First-principles data

Cd3SSe3Sn (I4mm) | HSE06 hybrid DFT | density of states within about 0.2 eV of the Fermi energy: 0.091 states/eV per atom